Calculations on AlInZnO₄ (Cmcm) with r²SCAN+U, scaled to measurement yield a r2SCAN+U-derived photon energy of Mn(II) emission of 2.48 eV.